Al_6/ML-WS2 (ML = monolayer), most favorable adsorption geometry found, cluster unreacted with the surface / r2SCAN+rVV10 (remark: this method missed its lab check; a larger cell may hold a lower, longer shape) / energy gain per atom on clustering of isolated adatoms (positive if clustering is favorable): 1.22 eV / adatom detachment energy (one atom, final state an isolated adatom): 2.18 eV / excess energy per atom relative to the bulk metal: 1.42 eV / binding energy per atom relative to free atoms (positive = bound): 2.32 eV / E_frag (4 + 2 atoms, fragments adsorbed): 2.77 eV / E_frag (3 + 3 atoms, fragments adsorbed): 3.26 eV
cobalt cluster (n = 2) on a bare monoclinic-phase HfO2(-111) substrate, most favorable adsorption geometry found, cluster unreacted with the surface / HSE06+D3(BJ)//r2SCAN+rVV10 (remark: the same calculation in r2SCAN+rVV10 missed its lab check; rests on an intact structure that is metastable against reacting with the surface) / energy gain per atom on clustering of isolated adatoms (positive if clustering is favorable): 0.59 eV / adatom detachment energy (one atom, final state an isolated adatom): 1.18 eV
clean AlN(10-10) surface with an adsorbed Mn_6 cluster, most favorable adsorption geometry found, cluster unreacted with the surface / GGA-PBEsol (remark: the same calculation in r2SCAN+rVV10 missed its lab check; a larger cell may hold a lower, longer shape) / energy gain per atom on clustering of isolated adatoms (positive if clustering is favorable): 0.71 eV / adatom detachment energy (one atom, final state an isolated adatom): 0.45 eV / binding energy per atom relative to free atoms (positive = bound): 3.06 eV / E_frag (4 + 2 atoms, fragments adsorbed): 0.96 eV / E_frag (3 + 3 atoms, fragments adsorbed): 1.38 eV
6-atom Sb cluster on the Ta(110) surface, most favorable adsorption geometry found, cluster unreacted with the surface / r2SCAN+rVV10 (remark: this method missed its lab check) / energy gain per atom on clustering of isolated adatoms (positive if clustering is favorable): -0.04 eV / adatom detachment energy (one atom, final state an isolated adatom): -0.26 eV / binding energy per atom relative to free atoms (positive = bound): 4.69 eV / E_frag (4 + 2 atoms, fragments adsorbed): -0.13 eV / E_frag (3 + 3 atoms, fragments adsorbed): -0.16 eV
adsorbed Ni cluster of size n = 5 on an isolated MoS2 monolayer with a 1/16 fraction of S vacancies in its top S plane, most favorable adsorption geometry found, cluster unreacted with the surface / r2SCAN+rVV10 (remark: this method missed its lab check; each separated part has a vacancy of its own; rests on an intact structure that is metastable against reacting with the surface) / energy gain per atom on clustering of isolated adatoms (positive if clustering is favorable): -0.55 eV / adatom detachment energy (one atom, final state an isolated adatom): -0.78 eV / E_frag (3 + 2 atoms, fragments adsorbed): -0.59 eV
a 5-atom Au cluster on bare Si(100), with buckled dimers (p(2×2)), lowest form found, unreacted with the surface / GGA-PBEsol (remark: the same calculation in r2SCAN+rVV10 missed its lab check; may include a change of the surface itself) / energy gain per atom on clustering of isolated adatoms (positive if clustering is favorable): 0.19 eV
cluster of 3 Zn atoms on the clean Ti termination of TiN(111), most favorable adsorption geometry found, cluster unreacted with the surface / GGA-PBEsol (remark: the same calculation in r2SCAN+rVV10 missed its lab check; the slab's magnetism may be an artefact) / energy gain per atom on clustering of isolated adatoms (positive if clustering is favorable): 0.12 eV / excess energy per atom relative to the bulk metal: -0.41 eV / binding energy per atom relative to free atoms (positive = bound): 2.00 eV
a 4-atom W cluster on bare TaC(100), lowest form found, unreacted with the surface / RPBE (remark: the same calculation in r2SCAN+rVV10 missed its lab check) / energy gain per atom on clustering of isolated adatoms (positive if clustering is favorable): 1.96 eV / adatom detachment energy (one atom, final state an isolated adatom): 3.49 eV / excess energy per atom relative to the bulk metal: 1.82 eV / binding energy per atom relative to free atoms (positive = bound): 5.84 eV / E_frag (2 + 2 atoms, fragments adsorbed): 3.13 eV
Sn_5 cluster on α-cristobalite SiO2(101) with 4.9 single silanols per nm², most favorable adsorption geometry found, cluster unreacted with the surface / r2SCAN+rVV10 (remark: this method missed its lab check) / energy gain per atom on clustering of isolated adatoms (positive if clustering is favorable): 1.84 eV / adatom detachment energy (one atom, final state an isolated adatom): 2.31 eV / binding energy per atom relative to free atoms (positive = bound): 2.60 eV / E_frag (3 + 2 atoms, fragments adsorbed): 3.76 eV
6-atom aluminum nucleus on the clean distorted cubic TaN(100) surface, most favorable adsorption geometry found, cluster unreacted with the surface / RPBE (remark: the same calculation in r2SCAN+rVV10 missed its lab check; a larger cell may hold a lower, longer shape; a soft, vacancy-free slab, unlike the real crystal) / energy gain per atom on clustering of isolated adatoms (positive if clustering is favorable): 0.23 eV / adatom detachment energy (one atom, final state an isolated adatom): 0.42 eV / excess energy per atom relative to the bulk metal: 0.30 eV / binding energy per atom relative to free atoms (positive = bound): 2.85 eV / E_frag (4 + 2 atoms, fragments adsorbed): 0.41 eV / E_frag (3 + 3 atoms, fragments adsorbed): 0.34 eV
2-atom Co cluster on single-layer hexagonal BN, most favorable adsorption geometry found, cluster unreacted with the surface / r2SCAN+rVV10 (remark: this method missed its lab check) / energy gain per atom on clustering of isolated adatoms (positive if clustering is favorable): 0.85 eV / adatom detachment energy (one atom, final state an isolated adatom): 1.70 eV / binding energy per atom relative to free atoms (positive = bound): 1.60 eV
a 3-atom Rh cluster on bare GaAs(110), lowest form found, including any reaction with the surface / GGA-PBEsol (remark: the same calculation in r2SCAN+rVV10 missed its lab check; an atom lies within the surface; it reacts with the surface, and a lower structure may well be missing; the program warned about an electronic state) / energy gain per atom on clustering of isolated adatoms (positive if clustering is favorable): 0.55 eV / excess energy per atom relative to the bulk metal: 0.59 eV / binding energy per atom relative to free atoms (positive = bound): 6.09 eV
4-atom silver nucleus on the clean α-Al2O3(0001) surface, most favorable adsorption geometry found, cluster unreacted with the surface / rev-vdW-DF2 (remark: the same calculation in r2SCAN+rVV10 missed its lab check; the flat form isn't level) / energy gain per atom on clustering of isolated adatoms (positive if clustering is favorable): 1.16 eV / adatom detachment energy (one atom, final state an isolated adatom): 1.88 eV / excess energy per atom relative to the bulk metal: 0.95 eV / binding energy per atom relative to free atoms (positive = bound): 1.81 eV / E_frag (2 + 2 atoms, fragments adsorbed): 0.75 eV
4-atom silver cluster adsorbed on the hydrogen-passivated 4H-SiC(0001) surface (one H per outermost Si), most favorable adsorption geometry found, cluster unreacted with the surface / GGA-PBEsol (remark: the same calculation in r2SCAN+rVV10 missed its lab check) / energy gain per atom on clustering of isolated adatoms (positive if clustering is favorable): 1.14 eV / adatom detachment energy (one atom, final state an isolated adatom): 1.75 eV / excess energy per atom relative to the bulk metal: 1.54 eV / binding energy per atom relative to free atoms (positive = bound): 1.55 eV / E_frag (2 + 2 atoms, fragments adsorbed): 1.06 eV
5-atom cobalt cluster supported on bare β-Mo2N(001), most favorable adsorption geometry found, cluster unreacted with the surface / r2SCAN+rVV10 (remark: this method missed its lab check; rests on an intact structure that is metastable against reacting with the surface; the slab's magnetism may be an artefact) / energy gain per atom on clustering of isolated adatoms (positive if clustering is favorable): 0.28 eV / binding energy per atom relative to free atoms (positive = bound): 4.04 eV / E_frag (3 + 2 atoms, fragments adsorbed): 0.76 eV
5-atom Mo cluster on the Al(111) surface, most favorable adsorption geometry found, cluster unreacted with the surface / GGA-PBEsol (remark: the same calculation in r2SCAN+rVV10 missed its lab check; rests on an intact structure that is metastable against reacting with the surface) / energy gain per atom on clustering of isolated adatoms (positive if clustering is favorable): 1.60 eV / adatom detachment energy (one atom, final state an isolated adatom): 1.97 eV / excess energy per atom relative to the bulk metal: 1.87 eV / binding energy per atom relative to free atoms (positive = bound): 5.25 eV / E_frag (3 + 2 atoms, fragments adsorbed): 1.73 eV
2-atom Fe cluster on the W(110) surface, most favorable adsorption geometry found, cluster unreacted with the surface / RPBE (remark: the same calculation in r2SCAN+rVV10 missed its lab check) / energy gain per atom on clustering of isolated adatoms (positive if clustering is favorable): 0.07 eV / adatom detachment energy (one atom, final state an isolated adatom): 0.14 eV / excess energy per atom relative to the bulk metal: 0.17 eV / binding energy per atom relative to free atoms (positive = bound): 4.10 eV
Cu_5/ML-MoTe2 (ML = monolayer), most favorable adsorption geometry found, cluster unreacted with the surface / GGA-PBEsol (remark: the same calculation in r2SCAN+rVV10 missed its lab check; the program warned about an electronic state) / energy gain per atom on clustering of isolated adatoms (positive if clustering is favorable): 0.76 eV / adatom detachment energy (one atom, final state an isolated adatom): 1.17 eV / excess energy per atom relative to the bulk metal: 1.57 eV / binding energy per atom relative to free atoms (positive = bound): 2.51 eV / E_frag (3 + 2 atoms, fragments adsorbed): 1.54 eV
clean ZrN(100) surface with an adsorbed Co_2 cluster, most favorable adsorption geometry found, cluster unreacted with the surface / r2SCAN+rVV10 (remark: this method missed its lab check) / energy gain per atom on clustering of isolated adatoms (positive if clustering is favorable): 0.40 eV / adatom detachment energy (one atom, final state an isolated adatom): 0.79 eV / binding energy per atom relative to free atoms (positive = bound): 3.35 eV
clean GaN(10-10) surface with an adsorbed Sb_2 cluster, most favorable adsorption geometry found, cluster unreacted with the surface / GGA-PBEsol (remark: the same calculation in r2SCAN+rVV10 missed its lab check) / energy gain per atom on clustering of isolated adatoms (positive if clustering is favorable): 0.86 eV / adatom detachment energy (one atom, final state an isolated adatom): 1.73 eV / binding energy per atom relative to free atoms (positive = bound): 3.29 eV
6-atom Ta cluster on the Cu(100) surface, most favorable adsorption geometry found, cluster unreacted with the surface / r2SCAN+rVV10 (remark: this method missed its lab check; a larger cell may hold a lower, longer shape; rests on an intact structure that is metastable against reacting with the surface) / energy gain per atom on clustering of isolated adatoms (positive if clustering is favorable): 1.97 eV / adatom detachment energy (one atom, final state an isolated adatom): 2.36 eV / excess energy per atom relative to the bulk metal: 1.74 eV / binding energy per atom relative to free atoms (positive = bound): 6.57 eV / E_frag (4 + 2 atoms, fragments adsorbed): 2.30 eV / E_frag (3 + 3 atoms, fragments adsorbed): 2.62 eV
6-atom Ni cluster on the Ti(0001) surface, most favorable adsorption geometry found, cluster unreacted with the surface / RPBE (remark: the same calculation in r2SCAN+rVV10 missed its lab check; a larger cell may hold a lower, longer shape; the slab's magnetism may be an artefact; a cluster changed between flat and heaped in this method) / energy gain per atom on clustering of isolated adatoms (positive if clustering is favorable): 0.18 eV / adatom detachment energy (one atom, final state an isolated adatom): 0.21 eV / excess energy per atom relative to the bulk metal: -0.43 eV / binding energy per atom relative to free atoms (positive = bound): 4.56 eV / E_frag (4 + 2 atoms, fragments adsorbed): 0.33 eV / E_frag (3 + 3 atoms, fragments adsorbed): 0.35 eV
graphene-supported Ag_6 cluster, most favorable adsorption geometry found, cluster unreacted with the surface / rev-vdW-DF2 (remark: the same calculation in r2SCAN+rVV10 missed its lab check) / energy gain per atom on clustering of isolated adatoms (positive if clustering is favorable): 1.41 eV / excess energy per atom relative to the bulk metal: 1.18 eV / binding energy per atom relative to free atoms (positive = bound): 1.59 eV / E_frag (4 + 2 atoms, fragments adsorbed): 2.01 eV / E_frag (3 + 3 atoms, fragments adsorbed): 2.86 eV
a 5-atom W cluster on Pt(111), lowest form found, unreacted with the surface / GGA-PBEsol (remark: the same calculation in r2SCAN+rVV10 missed its lab check; rests on an intact structure that is metastable against reacting with the surface) / energy gain per atom on clustering of isolated adatoms (positive if clustering is favorable): 0.54 eV / adatom detachment energy (one atom, final state an isolated adatom): 0.63 eV / excess energy per atom relative to the bulk metal: 1.54 eV / binding energy per atom relative to free atoms (positive = bound): 7.60 eV / E_frag (3 + 2 atoms, fragments adsorbed): 1.59 eV